Computed values

compound	symmetry	system	method	result
SrB2S4	No. 14	for T = 300 K	r2SCAN	median heat-carrier speed in the least thermally conductive direction 1.8 km s⁻¹; median heat-carrier lifetime in the least thermally conductive direction 14 ps
MgB2C2	No. 58	for T = 600 K	r2SCAN	median velocity of phonons carrying heat along the best-conducting direction 7.1 km s⁻¹; median τph (heat carriers, highest-κ direction) 1.0 ps